First-principles data

Q: What does ωB97X-D3(BJ) give for the product complex of the gas-phase protonolysis Al(N(CH$_3$)$_2$)3 + PH$_3$ → Al(N(CH$_3$)$_2$)2(PH$_2$) + HN(CH$_3$)$_2$ (singlet)?
A: The ΔS with respect to the free reactants at 298 K and 1 bar is -135.2 J/(mol K) and the Hirshfeld partial charge summed over the first reactant's atoms is 0.09 e.

Q: What does ωB97X-D3(BJ) give for the reactant complex of the gas-phase ligand exchange Ir(acac)3 + BH3 → IrH(acac)2 + BH2OC(CH3)(CHC(CH3)(O)) (singlet; acac: acetylacetonate)?
A: The ΔS with respect to the free reactants at 298 K and 1 bar is -146.1 J/(mol K) and the Hirshfeld partial charge summed over the first reactant's atoms is 0.38 e.

Task: estimate the ωB97X-D3(BJ) result for the reactant-side complex (gas-phase protolysis, Ta(NH$_2$)$_2$Br$_3$ + NH$_3$ → Ta(NH$_2$)$_3$Br$_2$ + HBr) (singlet).
Answer: ΔS with respect to the free reactants at 298 K and 1 bar -147.9 J/(mol K) and Hirshfeld partial charge summed over the first reactant's atoms -0.24 e

Task: estimate the ωB97X-D3(BJ) result for an intermediate of the gas-phase ligand exchange Ru(EtCp)(dmpd) + AlCl3 → Ru(EtCp)Cl + Al(dmpd)Cl2 (singlet, with both the old and the new bonds; dmpd: 2,4-dimethylpentadienyl).
Answer: ΔS with respect to the free reactants at 298 K and 1 bar -179.9 J/(mol K) and Hirshfeld partial charge summed over the first reactant's atoms 0.30 e

Task: estimate the ωB97X-D3(BJ) result for the product complex of the gas-phase protolysis RuOF4 + HN(CH3)2 → RuO(N(CH3)2)F3 + HF (singlet).
Answer: ΔS with respect to the free reactants at 298 K and 1 bar -136.6 J/(mol K), bond length d_O–N of the additional bond between the two reacting species 2.79 Å, Mayer bond order of the additional O–N bond between the two reactants 0.18 and Hirshfeld partial charge summed over the first reactant's atoms -0.29 e

Task: estimate the ωB97X-D3(BJ) result for the entrance-channel complex of gas-phase protonolysis, SnCl2 + (CH3)2NNH2 → Sn(CH3N(CH3)NH)Cl + HCl (spin singlet).
Answer: ΔS with respect to the free reactants at 298 K and 1 bar -182.2 J/(mol K) and Hirshfeld partial charge summed over the first reactant's atoms -0.25 e

Task: estimate the ωB97X-D3(BJ) result for an intermediate of the gas-phase ligand exchange Al(C2H5)2(CH3) + Al(CH3)3 → Al(C2H5)(CH3)2 + Al(C2H5)(CH3)2 (singlet, with both the old and the new bonds).
Answer: ΔS with respect to the free reactants at 298 K and 1 bar -213.1 J/(mol K), additional inter-reactant Al–Al bond distance 2.54 Å, MBO of the additional inter-reactant Al–Al bond 0.22 and Hirshfeld partial charge summed over the first reactant's atoms 0.01 e

Q: What does ωB97X-D3(BJ) give for the reactant-side complex (gas-phase protolysis, Hf(CH$_3$O)I$_3$ + CH$_3$OH → Hf(CH$_3$O)$_2$I$_2$ + HI) (singlet)?
A: The ΔS with respect to the free reactants at 298 K and 1 bar is -149.4 J/(mol K) and the Hirshfeld partial charge summed over the first reactant's atoms is -0.20 e.

Task: estimate the ωB97X-D3(BJ) result for the reactant-side complex (gas-phase protolysis, Ti(CH$_3$)(NH$_2$)Cl$_2$ + NH$_3$ → Ti(CH$_3$)(NH$_2$)$_2$Cl + HCl) (singlet).
Answer: ΔS with respect to the free reactants at 298 K and 1 bar -148.5 J/(mol K) and Hirshfeld partial charge summed over the first reactant's atoms -0.23 e

Task: estimate the ωB97X-D3(BJ) result for the initial complex formed between RuCl4 and H2O in the gas phase before the oxidative-addition step that yields RuH(OH)Cl4 (spin singlet) (remark: a ground state's spin is unsure).
Answer: ΔS with respect to the free reactants at 298 K and 1 bar -134.4 J/(mol K)

Q: What does ωB97X-D3(BJ) give for the reactant-side complex (gas-phase protolysis, Ru(OH)$_2$Cl$_2$ + H$_2$O → Ru(OH)$_3$Cl + HCl) (singlet)?
A: The ΔS with respect to the free reactants at 298 K and 1 bar is -143.4 J/(mol K) and the Hirshfeld partial charge summed over the first reactant's atoms is -0.21 e.

Task: estimate the ωB97X-D3(BJ) result for the reactant complex of the gas-phase ligand exchange MoHCp(CO)3 + Al(CH3)3 → MoH(CH3)(CO)3 + Al(CH3)2Cp (singlet).
Answer: ΔS with respect to the free reactants at 298 K and 1 bar -170.1 J/(mol K), bond length d_H–Al of the additional bond between the two reacting species 1.93 Å, Mayer bond order of the additional H–Al bond between the two reactants 0.15 and Hirshfeld partial charge summed over the first reactant's atoms 0.24 e

Task: estimate the ωB97X-D3(BJ) result for a ligand-exchange intermediate for ScBr$_3$(g) + TiCl$_4$(g) → ScBr$_2$Cl(g) + TiBrCl$_3$(g) (singlet, with both the old and the new bonds).
Answer: ΔS with respect to the free reactants at 298 K and 1 bar -154.3 J/(mol K) and Hirshfeld partial charge summed over the first reactant's atoms -0.01 e

Task: estimate the ωB97X-D3(BJ) result for the product complex of the gas-phase ligand exchange Al(CH3)F2 + Al(CH3)3 → Al(CH3)2F + Al(CH3)2F (singlet).
Answer: ΔS with respect to the free reactants at 298 K and 1 bar -187.7 J/(mol K), bond length d_F–Al of the additional bond between the two reacting species 1.84 Å, Mayer bond order of the additional F–Al bond between the two reactants 0.56 and Hirshfeld partial charge summed over the first reactant's atoms 0.00 e

Q: What does ωB97X-D3(BJ) give for an intermediate of the gas-phase ligand exchange SnCl2 + Al(C2H5)3 → Sn(C2H5)Cl + Al(C2H5)2Cl (singlet, with both the old and the new bonds)?
A: The ΔS with respect to the free reactants at 298 K and 1 bar is -191.5 J/(mol K) and the Hirshfeld partial charge summed over the first reactant's atoms is 0.02 e.

Task: estimate the ωB97X-D3(BJ) result for the product complex of the gas-phase protonolysis Ti(CH$_3$CH(CH$_3$)O)4 + HCOOH → Ti(CH$_3$CH(CH$_3$)O)3(HCOO) + CH$_3$CH(CH$_3$)OH (singlet).
Answer: ΔS with respect to the free reactants at 298 K and 1 bar -176.4 J/(mol K) and Hirshfeld partial charge summed over the first reactant's atoms 0.14 e